First-principles data

Task: estimate the r2SCAN+U and HSE06 result for CoRhF₆ [P1̄].
Answer: static k value 5.9

Q: What does r2SCAN + spin-orbit coupling give for TiPdGe [Pnma] (remark: The undoped crystal's own electrons and holes change the coefficient by 10 μV/K or more up to 10²⁰ per cm³ at 300 K, up to 10²¹ at 600 K and up to 10²¹ at 900 K, and the second set's often at heavier doping and lower temperature too. Those values hang on the overlap, and on giving electrons and holes the same relaxation time. HSE06 gives these bands no gap)?
A: The undoped electrical conductivity over relaxation time at 300 K is 13 ×10¹⁸ per Ω m s, the undoped electrical conductivity over relaxation time at 600 K is 21 ×10¹⁸ per Ω m s and the undoped electrical conductivity over relaxation time at 900 K is 29 ×10¹⁸ per Ω m s.